With DFT-r2SCAN, we obtain for orthorhombic AlFe3Mn4 [Immm, No. 71] an adhesion work on the Mg(0001) surface (r2SCAN meta-GGA) of 2.30 J/m2 and a wetting ratio Wad/2γ with Mg(0001) (r²SCAN) of 1.886. With DFT-r2SCAN, we obtain for TaV2C [Cmcm] an adhesion work on the Mg(0001) surface (r2SCAN meta-GGA) of 2.38 J/m2, an interface energy γ_int with the (0001) face of magnesium from r²SCAN of 1.17 J/m2 and a wetting ratio Wad/2γ with Mg(0001) (r²SCAN) of 1.95. With DFT-r2SCAN, we obtain for Sc9Al3O2 [P-3m1] an adhesion work on the Mg(0001) surface (r2SCAN meta-GGA) of 1.87 J/m2, an interface energy γ_int with the (0001) face of magnesium from r²SCAN of 0.10 J/m2 and a wetting ratio Wad/2γ with Mg(0001) (r²SCAN) of 1.528. With DFT-r2SCAN, we obtain for NdCu2Al5 [Immm] an adhesion work on the Mg(0001) surface (r2SCAN meta-GGA) of 1.28 J/m2, an interface energy γ_int with the (0001) face of magnesium from r²SCAN of 0.39 J/m2 and a wetting ratio Wad/2γ with Mg(0001) (r²SCAN) of 1.048. Calculations on cubic cadmium polonide (CdPo) [F-43m, No. 216] with DFT-r2SCAN yield an adhesion work on the Mg(0001) surface (r2SCAN meta-GGA) of 0.50 J/m2, an interface energy γ_int with the (0001) face of magnesium from r²SCAN of 0.32 J/m2 and a wetting ratio Wad/2γ with Mg(0001) (r²SCAN) of 0.413. Calculations on trigonal AlGa6La2 [P-3m1, No. 164] with DFT-r2SCAN yield an adhesion work on the Mg(0001) surface (r2SCAN meta-GGA) of 1.02 J/m2, an interface energy γ_int with the (0001) face of magnesium from r²SCAN of 0.44 J/m2 and a wetting ratio Wad/2γ with Mg(0001) (r²SCAN) of 0.832. With DFT-r2SCAN, we obtain for tetragonal La8Ge5S [I-4, No. 82] an adhesion work on the Mg(0001) surface (r2SCAN meta-GGA) of 1.07 J/m2. With DFT-r2SCAN, we obtain for cubic Rh2WMg [Fm-3m, No. 225] (partner: Mg(0001)) an adhesion work on the Mg(0001) surface (r2SCAN meta-GGA) of 2.40 J/m2. Calculations on Th2Co2Tl [Cmmm] with DFT-r2SCAN yield an adhesion work on the Mg(0001) surface (r2SCAN meta-GGA) of 1.15 J/m2 and a wetting ratio Wad/2γ with Mg(0001) (r²SCAN) of 0.94. Calculations on MgZrGa2 [P4/mmm] with DFT-r2SCAN yield an adhesion work on the Mg(0001) surface (r2SCAN meta-GGA) of 1.51 J/m2, an interface energy γ_int with the (0001) face of magnesium from r²SCAN of 0.33 J/m2 and a wetting ratio Wad/2γ with Mg(0001) (r²SCAN) of 1.238.